HfPdAgCd (space group F-43m) by MS-PBEl => V/N 17.8 Å³ per atom
CaAg₂SiS₃Se (space group P1, triclinic) by r2SCAN+SOC => V/N 22.1 Å³ per atom
Ba₂IrAuN (space group P4/mmm, tetragonal) by r2SCAN => V/N 25.1 Å³ per atom
YRh₂Sn (space group I4/mmm, tetragonal) by PET-OMAD-S (machine-learned potential) => V/N 17.6 Å³ per atom